hydroxylated m-HfO₂(-111) slab with 2.3 singly coordinated and 2.3 bridge-bonded OH groups per nm² of surface, F atom (bonded to Hf of the surface; accepting an H bond from O; one of 2 alike) of reacted F2 (split into 2 × F (on Hf)), coverage 0.76 per nm² by r2SCAN ΔSCF on r2SCAN+rVV10 geometries (remark: not checked against measurements; other products may be lower) → core-level F 1s binding-energy shift (relative to F bonded to F in gaseous F2) -7.56 eV, initial-state part of the F 1s shift (relative to F bonded to F in gaseous F2) -4.68 eV, final-state (screening) part of the F 1s shift (relative to F bonded to F in gaseous F2) -2.88 eV
amorphous SiO₂ with a surface Si-CH₃ density of 4.1 nm⁻², F atom (in CHF2; bonded to C; one of 2 alike) of reacted CF2 (turned into CHF2 (with H from the slab, on C)), coverage 0.69 per nm² by r2SCAN ΔSCF on r2SCAN+rVV10 geometries (remark: not checked against measurements; one small patch, and a learned potential made the glass; other products may be lower) → core-level F 1s binding-energy shift (relative to F bonded to C in gaseous CF2) -3.61 eV, initial-state part of the F 1s shift (relative to F bonded to C in gaseous CF2) -2.48 eV, final-state (screening) part of the F 1s shift (relative to F bonded to C in gaseous CF2) -1.13 eV
hydroxylated α-Al2O3(0001), with 15.3 bridging OH per nm², F atom (bonded to Br; accepting 2 H bonds from O; one of 3 alike) of intact adsorbed BrF3, coverage 0.73 per nm² by HSE06 ΔSCF on r2SCAN+rVV10 geometries (remark: not checked against measurements; less sure, as electrons probably drifted into a level that the hole pulls down) → core-level F 1s binding-energy shift (relative to F bonded to Br in gaseous BrF3, 1.83 Å from its heavy neighbour) -2.69 eV